DFT results

Calculations on HfCuZn (P-6m2, No. 187) with r2SCAN meta-GGA yield a calculated bandgap energy of 0.00 eV.
Calculations on Ti5Nb4 (Fmmm) with HSE06 hybrid DFT yield a calculated bandgap energy of 0.00 eV.
With HSE06 hybrid DFT, we obtain for Cs₂AgRhF₆(110) (Fm-3m, No. 225) (t_film = 9.3 Å) a calculated bandgap energy of 2.89 eV.
Calculations on the (100) surface of Rh2In2Sn (P4/mbm) (3.5 Å film) with HISS+SOC yield a calculated bandgap energy of 0.00 eV.
With r2SCAN meta-GGA, we obtain for LuCuAl(10-10) (P-62m, No. 189) (t_film = 12.1 Å) a calculated bandgap energy of 0.00 eV.
With HSE06 hybrid DFT, we obtain for MgCdZn₃Te₅(11-20) (R3m, No. 160) (t_film = 8.8 Å) a calculated bandgap energy of 2.67 eV.
Calculations on Sc₃Ni₂Ga (P4/mmm, No. 123) with HISS yield a calculated bandgap energy of 0.00 eV.
Calculations on a sheet of Te2Se (R3m) (4 layers) with HSE06+D3(BJ) yield a calculated bandgap energy of 0.00 eV.
With optPBE-vdW, we obtain for LaAg₂Zn(11-20) (R-3m, No. 166) (t_film = 9.1 Å) a calculated bandgap energy of 0.00 eV.
With HSEsol, we obtain for a sheet of Sc₂S₂BrI (Pmm2, No. 25) (2-layer slab) a calculated bandgap energy of 2.72 eV.
Calculations on Li₂NbO₃(010) (C2/m, No. 12) (t_film = 13.2 Å) with HSE12+SOC yield a calculated bandgap energy of 2.22 eV.
Calculations on orthorhombic EuCoO₃ with HLE17 yield a calculated bandgap energy of 0.00 eV.